[r2SCAN+rVV10] OH-containing amorphous SiO₂ (OH/Si molar ratio 1/6, cell composition Si₃₆O₇₅H₆), one Xe atom, at rest in the deepest energy well of a single cell, centered 3.24 Å from the closest atom of the undisturbed matrix, with a closest contact of 3.29 Å between Xe and O (remark: the glass is a bond-switching model): highest harmonic frequency from the guest-only partial Hessian = 60 cm^-1, harmonic vibrational frequency of the guest's 2nd highest mode with the glass atoms frozen = 50 cm^-1, 3rd highest harmonic vibrational wavenumber of the guest in the rigid glass = 30 cm^-1
[r2SCAN+rVV10] InGaZnO₄ glass, one H2O molecule, saddle-point configuration at one amorphous cell's bottleneck, nearest atom 1.65 Å from the bottleneck center in the gas-free matrix, minimum penetrant–matrix distance H–O 1.35 Å (remark: a learned potential made the glass; bonds of the glass change; for the intact gas, which may also react with the glass; the gas reacts beyond the saddle): 7th largest harmonic wavenumber of the guest species with the host immobilized = 610 cm^-1, 8th largest harmonic wavenumber of the guest species with the host immobilized = 370 cm^-1
[r2SCAN+rVV10] densified amorphous SiO2, one H2 molecule, at one cell's bottleneck, in a ring of 6 Si and 6 O atoms, centred 1.85 Å from the nearest atom of the undisturbed glass, closest contact H to O 2.06 Å, at the transition state (remark: the glass is a bond-switching model): highest harmonic frequency from the guest-only partial Hessian = 4520 cm^-1, harmonic vibrational frequency of the guest's 2nd highest mode with the glass atoms frozen = 930 cm^-1, 3rd highest harmonic vibrational wavenumber of the guest in the rigid glass = 820 cm^-1, 4th largest harmonic wavenumber of the guest species with the host immobilized = 720 cm^-1, 5th largest harmonic wavenumber of the guest species with the host immobilized = 370 cm^-1
[r2SCAN+rVV10] Si₂₂C₂₂O₃₃H₆₆ supercell representing low-k OSG (SiCOH) with one terminal methyl per Si, one triplet O2 molecule, at rest in the deepest energy well of a single cell, centered 2.45 Å from the closest atom of the undisturbed matrix, with a closest contact of 2.72 Å between O and H (remark: the glass is a bond-switching model; the search can miss sites where the gas takes an electron or reacts): highest harmonic frequency from the guest-only partial Hessian = 1640 cm^-1, harmonic vibrational frequency of the guest's 2nd highest mode with the glass atoms frozen = 100 cm^-1, 3rd highest harmonic vibrational wavenumber of the guest in the rigid glass = 80 cm^-1, 4th largest harmonic wavenumber of the guest species with the host immobilized = 70 cm^-1, 5th largest harmonic wavenumber of the guest species with the host immobilized = 60 cm^-1, 6th largest harmonic wavenumber of the guest species with the host immobilized = 50 cm^-1